Calculated properties

polar orthorhombic (Pca21) Hf0.75Zr0.25O2, stress-free, one quasi-random Hf24Zr8O64 cell by r2SCAN meta-GGA (remark: not checked against measurements) → direction-averaged optical permittivity 4.79
tetragonal (P42/nmc) ZrO2 with Ti on 37.5% of the cation sites, stress-free, one quasi-random Zr20Ti12O64 cell by HSE06 hybrid DFT (remark: not checked against measurements; the tetragonal cell is distorted, and is tetragonal only on average) → direction-averaged optical permittivity 5.04
dissociative attachment process e + TaHF4 → F + TaHF3⁻ in the gas phase by B2GP-PLYP-D3(BJ)//ωB97X-D3(BJ) (remark: not checked against measurements) → thermochemical threshold at 0 K 4.86 eV
the reaction CH2CH* → CH2C* + H* on Ni-terminated δ-Ni2Si(100) (axes b < a < c) by r²SCAN+rVV10//rev-vdW-DF2 (remark: not checked against measurements) → surface reaction energy ΔE, each adsorbate in its own cell 0.27 eV
F on O's site in amorphous In-Ga oxide (In:Ga = 1:1), at an O site originally bonded to Ga at 1.89 Å, Ga at 1.92 Å, In at 2.16 Å, Ga at 2.20 Å by HSE06 hybrid DFT (remark: a learned potential made the glass; not checked against measurements; one site in one model) → ΔE_rxn of O vacancy filling (½F2 reference, charge 0 → +1, EF = EC, negative when favored) -4.21 eV, ΔE_rxn of O vacancy filling (½F2 reference, charge +2 → +1, EF = EC, negative when favored) -3.99 eV
pristine Mo(110), C atom (in C5H13O2Si; bonded to 2 H and 2 C) of reacted Si(nPr)(OMe)3 (split into C5H13O2Si (on Mo) and CH3O (on Mo)), adsorption density 0.65 nm⁻² by r²SCAN ΔSCF on r²SCAN+rVV10 geometries (remark: its lab check passed, but had no case like this; other products may be lower) → C 1s BE (vs. EF, one-point calibration to experiment) 285.08 eV
polar orthorhombic (Pca21) Hf0.5Zr0.5O2 with Gd on 6.25% of the cation sites and F on 3.12% of the anion sites, stress-free, one quasi-random Hf15Zr15Gd2O62F2 cell, uniform polarization reversal through the tetragonal structure by r²SCAN+rVV10 (remark: this method missed its lab check; real films switch at far lower fields) → ideal coercive field from the steepest point of the switching energy profile, forward 12.6 MV/cm, intrinsic coercive field for backward switching, from the steepest slope of the energy path 11.8 MV/cm
amorphous 1:3:2 indium-gallium-zinc oxide, interstitial H (charge 0; as H on metal; nearest metals Zn at 1.6 Å, In at 2.2 Å, Ga at 2.5 Å, Ga at 3.1 Å and Ga at 3.2 Å) by LAK on r²SCAN geometries (remark: not checked against measurements; a learned potential made the glass; the structure isn't a minimum in HSE06; this form is never the stable one in HSE06) → second-moment width √M2 of the full In, Ga and H ESR hyperfine envelope 7.0 mT, rms width of the whole ESR spectrum from In, Ga and H hyperfine coupling with the dominant nucleus omitted 4.7 mT, spin participation ratio (as a fraction of a cell of about 170 atoms) 0.080
interstitial F at the Σ7 (321)[-111] symmetric tilt grain boundary in CsCl-type RuAl, one solute atom per 1.00 nm² by r2SCAN meta-GGA (remark: not checked against measurements) → segregation energy at the most stable site, relative to an interstitial site in bulk RuAl (negative = favourable) -2.19 eV
gaseous AuMe(N2), name: (dinitrogen)(methyl)gold by ωB97X-D3(BJ) → Hirshfeld charge q(Au) 0.14 e, net Hirshfeld charge on the Me ligand -0.22 e, Hirshfeld charge on the dinitrogen ligand 0.08 e
gas-phase reaction RhF3 + H2 → RhHF2 + HF by r²SCAN-D4//PBE0-D3(BJ) (remark: not checked against measurements; oxidative addition wasn't searched) → one-step activation enthalpy at 298 K relative to the separated reactants 20.4 kJ/mol
bare TiN(100), C atom (bonded to 2 H and 2 C; one of 2 alike) of intact adsorbed BuSH, coverage 0.86 per nm² by r²SCAN ΔSCF on r²SCAN+rVV10 geometries (remark: not checked against measurements) → initial-state part of the C 1s shift (relative to C bonded to 2 H and 2 C in gaseous BuSH, 1.52 and 1.53 Å from its heavy neighbours, after adding the adsorbate-free surface's work function) 0.36 eV
Si–C bond cleavage in the SiC or SiCO cluster model Si(OH)3-C(SiH3)3 by HF in aqueous solution, 1 M etchant, 3 more waters treated explicitly, associative channel by PBE0-D3(BJ)/SMD//B3LYP-D4 (remark: this method missed its lab check; no saddle was found, so a constrained structure stands in for it) → Gibbs energy of the second transition state relative to the separated reactants (Si-C breaks, 25 °C) 101.8 kJ/mol
gallium-doped Hf0.5Zr0.5O2, monoclinic P21/c polymorph, 6.25% cation-site substitution, 1.56% of O sites vacant as compensation, epitaxially strained to the (001) plane of the polar phase at -1% biaxial strain, in its own lowest-energy orientation, single Hf15Zr15Ga2O63 SQS by r²SCAN+rVV10 → cell volume divided by the number of cation sites 33.89 Å³, average in-plane stress (positive = tensile, negative = compressive) -4.2 GPa
non-crystalline InGaZnO4 carrying 6.9 OH per nm² of surface, N atom (in a molecule with no bond to the surface; bonded to 2 C and Si; accepting an H bond from O) of intact adsorbed SiMe3(NMe2), adsorption density 0.86 nm⁻² by r²SCAN on r²SCAN+rVV10 geometries (remark: one small patch, and a learned potential made the glass; the surface is metastable, as it has a lower form) → initial-state Bader charge of N (no core hole) -1.50 e, q_Bader(N) with the core hole (hole charge included) -1.32 e, ΔN_Bader of the adsorbate (core-hole state minus ground state, overestimates charge transfer) 0.12
β-gallium oxide, carbon dopant on an oxygen site, at the O site with 3 Ga neighbors (average distance 1.87 Å), spin moment 1 μB in the +5 charge state and 0 μB in the +4 charge state by HISS + one-dimensional multiphonon theory with HSE06 coupling (remark: it has rearranged away from the named sites; the same atoms are lower as another defect; an unsure charge correction; one vibration describes it poorly; other routes probably dominate; depends on where the coupling is taken; such values missed their lab check badly, and real capture can be far faster) → direct multiphonon electron capture cross-section at 300 K, charge state +5 1.4e-21 cm²
RP-phase Ca2ZrO4, (001) film, in-plane strain εxx = εyy = +2%, space group Pbca by DFT-LDA (remark: not checked against measurements) → strain energy relative to the unstrained cell 68.4 meV per formula unit, avg. in-plane stress (tensile +, compressive −) 4.8 GPa
bulk MgF2 [P42/mnm], etch reaction MgF2(s) + 2 HNMe2(g) → Mg(NMe2)2(g) + 2 HF(g) by ωB97M-V//r²SCAN+rVV10 (remark: only r2SCAN+rVV10 has a lab check's verdict) → ΔE_rxn per atom removed (overall reaction) 7.06 eV
interstitial F at the NiAl(110)/Si-terminated 3C-SiC(111) interface, areal solute density 1/1.16 nm⁻², commensurate 10:14 surface cells, θ = 10.9°, ε(SiC) = 1.4%, -0.6% by DFT (PBEsol) (remark: the same calculation in r2SCAN missed its lab check; an idealized interface, with no sites tried inside the SiC; includes a transfer of charge that parted faces wouldn't have) → Rice-Wang ΔW_sep per solute, solute retained on the cleaved SiC surface (< 0 embrittling) -3.07 eV
a free-standing (100) film of 8 cation layers cut from tetragonal (P42/nmc) Hf0.5Zr0.5O2, indexed on a 3.6 × 3.6 × 5.2 Å cell, Hf and Zr in alternate planes, with 3 × (O replaced by NH) on each face per 37 Å² cell by one-shot HSE06 on r²SCAN+rVV10 orbitals and geometries (remark: not checked against measurements; it may have no barrier to the lower form; sensitive to the arrangement of H; only metastable; the k-mesh can miss a band edge) → IP (average of both sides) 5.34 eV, depth of the conduction band minimum below the vacuum level, averaged over both faces 0.77 eV, theoretical Eg (counting any surface states) 4.6 eV
Pt(CO)2 + CO dissociation channel of the isolated Pt(CO)3 molecule by PBE0-D3(BJ)//ωB97X-D3(BJ) (remark: not checked against measurements) → BDE(0 K) 1.10 eV
In-Ga-O in the amorphous phase (In:Ga at. ratio 3:1), Ga atom (with a share of the trapped electrons; neighbours O at 1.83, 1.91 and 1.93 Å; nearest metal In at 2.75 Å; 2.83 Å from the defect) at interstitial H (charge -1; as a hydroxyl; nearest metals In at 2.6 Å, Ga at 2.8 Å, Ga at 2.8 Å, In at 2.9 Å and Ga at 3.0 Å) by LAK on r²SCAN geometries (remark: such values missed their lab check; a learned potential made the glass; it may ionize in a larger cell; metals trap two of the electrons, and in HSE06 such forms are almost never as stable as charge +1; the sign means little, as η is near 1) → ⁷¹Ga C_Q 14.1 MHz, EFG asymmetry parameter η 0.91
amorphous 10:1:1 indium-gallium-zinc oxide, O atom (bonded to 4 In; 3.21 Å from the defect) at an O vacancy holding two H (charge +2; as one H on metal and a hydroxyl; the missing O was bonded to 4 In; nearest metals In at 2.1 Å, In at 2.2 Å, In at 2.3 Å, In at 2.3 Å and In at 3.4 Å) by r2SCAN meta-GGA (remark: not checked against measurements; a learned potential made the glass; without the cell's charged background, about 0.2 eV higher per unit of positive charge; with the core hole its sign may differ) → O 1s binding energy shift in the initial-state approximation, relative to the O mean in the pristine film 0.40 eV, O 1s BE shift (initial state only, same atom, defective minus pristine) 0.13 eV
PtAl2 [Fm-3m], interstitial C by RPBE + defect scattering theory (remark: not checked against measurements; a host atom left its site as it relaxed) → Δρ0/c in the dilute limit 12.8 μΩ cm per at.%